Simulation summary

Compound; Functional; Remark; Log10 of the reaction probability per collision (100 °C, high-pressure limit); Log10 of the reaction probability per collision (200 °C, high-pressure limit); Log10 of the reaction probability per collision (300 °C, high-pressure limit); Log10 of the reaction probability per collision (400 °C, high-pressure limit)
abstraction reaction SiCl(CH₃)₃ + O → SiCl(CH₂)(CH₃)₂ + OH in the gas phase; transition-state theory with Eckart tunneling on ωB97M-V//ωB97X-D3(BJ); -; -5.1; -4.7; -4.3; -4.1
gas-phase abstraction Mo((CH3)3CN)2(N(CH3)2)2 + CH3 → Mo(CH3C(CH2)(CH3)N)((CH3)3CN)(N(CH3)2)2 + CH4; transition-state theory with Eckart tunneling on ωB97M-V//ωB97X-D3(BJ); not checked against measurements; -10.3; -9.3; -8.5; -7.9